{"compound": "Co(CO)3(NO) adsorbate on the Si termination of CoSi2(111) with an existing CH3 adlayer (5.4 CH3 nm⁻²)", "system": "simulation cell of 1.12 nm² in the surface plane", "method": "optB88-vdW//rev-vdW-DF2", "remark": "the same calculation in rev-vdW-DF2 missed its lab check on clean surfaces; the surface itself rearranges", "adsorption energy (negative if bound) [eV]": -1.13}
{"compound": "water-induced Zr–O bond scission in aqueous Zr(OH)3-OZr(OH)3 (a molecular model of ZrO2)", "system": "model with 2 extra explicit waters, bond hydrolysis in pure water", "method": "LC-ωPBE-D3(BJ)/SMD//B3LYP-D4", "remark": "this method missed its lab check; the change with temperature is unreliable; rough, as its top isn't a saddle; the metal has fewer neighbors than in many solids, so may react far more easily than its film; the metal may hold too few waters; ωB97M-V's barriers on metals are below measured ones; forms with a further bridge, which can be much lower, were left out", "log10 of the Eyring rate per bond in s⁻¹ (80 °C, in pure water)": 5.6, "log10 of the Eyring rate per bond in s⁻¹ (160 °C, in pure water)": 6.9}